Computed values

DFT-r2SCAN run on antiperovskite La3SnC (remark: metallic, and in good metals electrons carry most of the heat) finished: electronic contribution to the thermal conductivity (WF law, PBEsol, 300 K) = 6.1 W/mK, Pugh ratio (K/G) = 1.50, longitudinal speed of sound = 4.41 km/s, v_t = 2.62 km/s, average acoustic velocity = 2.90 km/s, Θ_D = 283 K, lower limit of lattice thermal conductivity = 0.58 W/mK